one-shot HSE06 on r2SCAN+rVV10 orbitals and geometries predicts that a vacuum-separated HfO2 (101) slab containing 6 cation planes and constructed from the tetragonal structure (space group P42/nmc) (indexed on a 3.6 × 3.6 × 5.2 Å cell, bare, doped with 1 Ba for Hf and 1 O vacancy per 45 Å² cell, dopants in the second cation layer) (remark: the same calculation in r2SCAN+rVV10 missed its lab check; the doped film is only metastable; includes the doped film's leaving its phase with the dopants in the middle) has an E_seg for Ba from the film centre, negative if favourable of 0.298 eV per Ba.